When PaOF3 [Immm] is calculated with r2SCAN+rVV10, the ΔEf is -3.9 eV/atom.

We ran r2SCAN+rVV10 on Ba3Zr2O9 [Cmc2_1, orthorhombic] and found that its ΔEf is -3.0 eV/atom.

We ran r2SCAN+rVV10 on Ra2LuBiO6 [Fm-3m] and found that its ΔEf is -2.7 eV/atom.

We ran r2SCAN+U on Fe6K2O9 [C2, monoclinic] and found that its ΔEf is -1.6 eV/atom.

We ran r2SCAN+rVV10 on Ac2NiPdO6 [P21/c] and found that its ΔEf is -2.4 eV/atom.

When CdSi4P4Cl2 [P-3m1, trigonal] is calculated with DFT-r2SCAN, the ΔEf is -0.5 eV/atom.

When Ba2CoPtO6 [C2] is calculated with r2SCAN+U, the ΔEf is -1.9 eV/atom.

We ran r2SCAN+U on Mn2Pb2O5 [Pnma, orthorhombic] and found that its ΔEf is -1.7 eV/atom.

We ran r2SCAN+U on NbNiBa2O6 [R-3m, rhombohedral] and found that its ΔEf is -2.7 eV/atom.

We ran r2SCAN+U on PtNi2Mg4O8 [C2/m, monoclinic] and found that its ΔEf is -2.0 eV/atom.

When Mn2O3 [Pca2_1, orthorhombic] is calculated with r2SCAN+U, the ΔEf is -1.9 eV/atom. When Mn2O3 (bixbyite, Ia-3) is measured, the formation enthalpy is -959 kJ/mol (298 K).

We ran r2SCAN+rVV10 on Ba2OICl [Ima2, orthorhombic] and found that its ΔEf is -2.7 eV/atom.

We ran DFT-r2SCAN on As [Pmma, orthorhombic] and found that its ΔEf is 0.0 eV/atom. In the lab, As (γ yellow) shows a formation enthalpy of 3.53 kcal/mol (298 K).

When GaCr5Ge2 [I4/mcm, tetragonal] (spin-paired calculation) is calculated with DFT-r2SCAN, the ΔEf is 0.2 eV/atom.

When TaO2Cl [Pnma, orthorhombic] is calculated with r2SCAN+rVV10, the ΔEf is -2.7 eV/atom.

When AlB2AsO6 [C2, monoclinic] is calculated with DFT-r2SCAN, the ΔEf is -2.4 eV/atom.

When PaScF8 [P4/mcc, tetragonal] is calculated with DFT-r2SCAN, the ΔEf is -4.1 eV/atom.

When NiMg2O3 [P3_112, trigonal] is calculated with r2SCAN+U, the ΔEf is -2.5 eV/atom.

We ran DFT-PBE on NdRbTe2 [P6_3/mmc, hexagonal] and found that its ΔEf is -1.4 eV/atom.

When Al2Ba3Si3 [P-62m, hexagonal] is calculated with DFT-r2SCAN, the ΔEf is -0.4 eV/atom.

When Zr2HgS [R-3m] is calculated with DFT-r2SCAN, the ΔEf is -1.0 eV/atom.

We ran r2SCAN+rVV10 on YPb2AgSe4 [Cmmm, orthorhombic] and found that its ΔEf is -1.0 eV/atom.

We ran DFT-PBE on BC8N [R3m, rhombohedral] and found that its ΔEf is 0.0 eV/atom.

When Cr2O5P [C2/c, monoclinic] is calculated with r2SCAN+U, the ΔEf is -2.3 eV/atom.